Simulation summary

Crystal; Symmetry; Case; Functional; Result
orthorhombic YAsS; Pnma, #62; -; rev-vdW-DF2; formation energy -1.75 eV/atom
monoclinic Ir₂Ru₃Si₅; C2/m, #12; using the Co₃Ir₂Si₅ cell parameters; r2SCAN meta-GGA; calculated bandgap 0.00 eV